Task: estimate the rev-vdW-DF2 result for MoO2Br2* + H* → MoO2Br* + HBr* on Mo(111) (remark: this method missed its lab check; probably too high; no saddle, and the path may rise further).
Answer: maximum energy along the proposed reaction path, relative to the separately adsorbed reactants 2.31 eV

Task: estimate the RPBE//rev-vdW-DF2 result for ZnCl* + H* → Zn* + HCl* on the Rh(111) surface (remark: no saddle, and the path may rise further).
Answer: maximum energy along the proposed reaction path, relative to the separately adsorbed reactants 1.58 eV

Task: estimate the rev-vdW-DF2 result for the elementary step H2O(ads) + I(ads) → HI(ads) + OH(ads) on the Si-terminated (111) surface of NiSi2 (remark: this method missed its lab check; a lower minimum lies just before the saddle; no saddle was found on the path; the top lies below the separated reactants or products).
Answer: maximum energy along the proposed reaction path, relative to the separately adsorbed reactants 0.17 eV

Q: What does rev-vdW-DF2 give for the reaction HI* + O* → OH* + I* on Ru/Si-terminated CsCl-type RuSi(110) (remark: this method missed its lab check; no saddle was found on the path)?
A: The maximum energy along the proposed reaction path, relative to the separately adsorbed reactants is 0.04 eV.

Q: What does optB88-vdW//rev-vdW-DF2 give for the reaction Mo(NH)Br2* + H* → Mo(NH)Br* + HBr* on Mo/N-terminated β-Mo2N(001) (remark: the same calculation in rev-vdW-DF2 missed its lab check; close to its periodic image, so may depend on the cell's size; probably too high; no saddle, and the path may rise further)?
A: The maximum energy along the proposed reaction path, relative to the separately adsorbed reactants is 2.13 eV.

Task: estimate the r2SCAN+rVV10//rev-vdW-DF2 result for the elementary reaction Ta(NH2)Br2* + H* → Ta(NH2)Br* + HBr* on ε-TaN(10-11) with N termination (remark: the same calculation in rev-vdW-DF2 missed its lab check; no saddle, and the path may rise further).
Answer: maximum energy along the proposed reaction path, relative to the separately adsorbed reactants 3.41 eV

Q: What does rev-vdW-DF2 give for the reaction AlCl* + H* → Al* + HCl* on Al/Rh-terminated RhAl(110) (remark: this method missed its lab check; no saddle, and the path may rise further; the top lies below the separated reactants or products)?
A: The maximum energy along the proposed reaction path, relative to the separately adsorbed reactants is 2.19 eV.

Task: estimate the RPBE//rev-vdW-DF2 result for the surface reaction RhF6(ads) + SiCl3(ads) → RhF5(ads) + SiCl3F(ads) on the Si-terminated (011) surface of MnP-type RhSi (lattice parameters b < a < c) (remark: no saddle, as the path falls straight to the products; further bonds break past the saddle).
Answer: maximum energy along the proposed reaction path, relative to the separately adsorbed reactants 1.38 eV

Q: What does rev-vdW-DF2 give for the reaction Ni(iPr-amd)* + H* → Ni* + HiPr-amd* on Ni/Si-terminated NiSi(111) (HiPr-amd: N,N'-diisopropylacetamidine, iPr-amd: N,N'-diisopropylacetamidinate) (remark: this method missed its lab check; no saddle was found on the path)?
A: The maximum energy along the proposed reaction path, relative to the separately adsorbed reactants is 1.92 eV.

Q: What does optB88-vdW//rev-vdW-DF2 give for NH3* + I* → NH2* + HI* on Ir(111) (remark: the same calculation in rev-vdW-DF2 missed its lab check; no saddle, and the path may rise further)?
A: The maximum energy along the proposed reaction path, relative to the separately adsorbed reactants is 2.65 eV.

Task: estimate the rev-vdW-DF2 result for ZnCl* + H* → Zn* + HCl* on the Ni(111) surface (remark: this method missed its lab check; no saddle was found on the path).
Answer: maximum energy along the proposed reaction path, relative to the separately adsorbed reactants 1.56 eV

Q: What does rev-vdW-DF2 give for the reaction AlH(CH3)2Cl* + RuCl(CO)3* → Al(CH3)2Cl* + RuHCl(CO)3* on Al-terminated RuAl(100) (remark: this method missed its lab check; no saddle, as the path falls straight to the products)?
A: The maximum energy along the proposed reaction path, relative to the separately adsorbed reactants is 1.18 eV.

Q: What does r2SCAN+rVV10//rev-vdW-DF2 give for the reaction Al(N(CH3)2)3* + Co(tmeda)Cl2* → Al(N(CH3)2)3Cl* + Co(tmeda)Cl* on Al/Co-terminated CoAl(110) (tmeda: tetramethylethylenediamine) (remark: the same calculation in rev-vdW-DF2 missed its lab check; the energy of spin polarization is rev-vdW-DF2's; close to its periodic image, so may depend on the cell's size; may be too high, as its change with spin is borrowed; the barrier may be far too high, as the path may not begin at the reactant's lowest pose; no saddle, as the path falls straight to the products; the slab's lower magnetic state isn't used)?
A: The maximum energy along the proposed reaction path, relative to the separately adsorbed reactants is 0.60 eV.

Task: estimate the RPBE//rev-vdW-DF2 result for the reaction IrH* + H* → Ir* + H2* on Al/Ir-terminated IrAl(110) (remark: no saddle was found on the path; the top lies below the separated reactants or products).
Answer: maximum energy along the proposed reaction path, relative to the separately adsorbed reactants 0.91 eV

Q: What does r2SCAN+rVV10//rev-vdW-DF2 give for the elementary step MoCl* + H* → Mo* + HCl* on tetragonal MoSi2(112) with Si termination (remark: the same calculation in rev-vdW-DF2 missed its lab check; no saddle was found on the path)?
A: The maximum energy along the proposed reaction path, relative to the separately adsorbed reactants is 2.57 eV.

Q: What does RPBE//rev-vdW-DF2 give for the HBr* + O* -> OH* + Br* step on the W(110) slab (remark: no saddle, as the path falls straight to the products; the top lies below the separated reactants or products)?
A: The maximum energy along the proposed reaction path, relative to the separately adsorbed reactants is -0.01 eV.

Q: What does rev-vdW-DF2 give for the reaction Ru(cymene)* + O* → Ru(cyclo[C(CH(CH3)2)CHCHC(CH2)CHCH])* + OH* on Ru(0001) (cymene: p-cymene) (remark: this method missed its lab check; no saddle, and the path may rise further)?
A: The maximum energy along the proposed reaction path, relative to the separately adsorbed reactants is 1.47 eV.

Q: What does rev-vdW-DF2 give for the surface reaction Ti(CH3)Cl2* + AlH3Cl* → TiH(CH3)Cl2* + AlH2Cl* on the Al-terminated γ-TiAl(110) surface (remark: this method missed its lab check; a bond is so stretched that an adsorbate may be little more than its pieces; no saddle, as the path falls straight to the products)?
A: The maximum energy along the proposed reaction path, relative to the separately adsorbed reactants is 0.03 eV.

Task: estimate the optB88-vdW//rev-vdW-DF2 result for the reaction acac* + HCOOH* → Hacac* + HCOO* on Cu(111) (Hacac: acetylacetone (enol), acac: acetylacetonate) (remark: the same calculation in rev-vdW-DF2 missed its lab check; no saddle, as the path falls straight to the products; the top lies below the separated reactants or products).
Answer: maximum energy along the proposed reaction path, relative to the separately adsorbed reactants -0.11 eV

Task: estimate the RPBE//rev-vdW-DF2 result for the reaction HCl* + O* → OH* + Cl* on Al-terminated θ-CuAl2(001) (remark: no saddle, as the path falls straight to the products).
Answer: maximum energy along the proposed reaction path, relative to the separately adsorbed reactants 0.03 eV

Q: What does optB88-vdW//rev-vdW-DF2 give for the NH3 + Br → NH2 + HBr reaction with all species adsorbed on N/Ti-terminated TiN(100) (remark: the same calculation in rev-vdW-DF2 missed its lab check; freeing the products takes more than this barrier; a lower minimum lies just before the saddle; no saddle was found on the path; a reactant or product has no intact minimum)?
A: The maximum energy along the proposed reaction path, relative to the separately adsorbed reactants is 2.05 eV.

Q: What does RPBE//rev-vdW-DF2 give for the reaction AlH3Br* + TiBr3* → TiHBr3* + AlH2Br* on the Al-terminated Al3Ti(110) surface (remark: the program warned about an electronic state; no saddle was found on the path)?
A: The maximum energy along the proposed reaction path, relative to the separately adsorbed reactants is 0.28 eV.

Task: estimate the rev-vdW-DF2 result for the reaction ScCl3* + H* → ScCl2* + HCl* on Al/Sc-terminated Al3Sc(111) (remark: this method missed its lab check; no saddle, and the path may rise further).
Answer: maximum energy along the proposed reaction path, relative to the separately adsorbed reactants 2.46 eV

Task: estimate the RPBE//rev-vdW-DF2 result for the reaction TiI2* + H* → TiI* + HI* on Si-terminated TiSi(210) (axes b < c < a) (remark: no saddle, and the path may rise further).
Answer: maximum energy along the proposed reaction path, relative to the separately adsorbed reactants 2.12 eV